DFT results

When Ag (Fm-3m) (in tension along [211], other stresses relaxed) is calculated with r2SCAN, the minimum eigenvalue of the acoustic tensor at 5% tensile strain is 5.9 GPa and the minimum eigenvalue of the acoustic tensor at 7.5% tensile strain is 0.1 GPa. When AlAs (No. 216) (in compression along [111], other stresses relaxed) is calculated with r2SCAN (remark: past the first instability in r2SCAN), the ρv² of the softest acoustic phonon as q → 0 (compressive strain ε = 20%) is -8.0 GPa. When PtAl2 (Fm-3m) (fluorite-type structure, in biaxial tension in (110), equal strains in the plane, free along its normal) is calculated with r2SCAN (remark: past the first instability in r2SCAN), the effective elastic constant of the slowest sound wave at a biaxial strain of 4% is 6.6 GPa and the effective elastic constant of the slowest sound wave at a biaxial strain of 4.5% is -2.0 GPa. We ran r2SCAN on Si3N4 (P31c) (α-Si3N4-type structure, in tension along [10-10], other stresses relaxed) and found that its minimum eigenvalue of the acoustic tensor at 17.5% tensile strain is 51.9 GPa.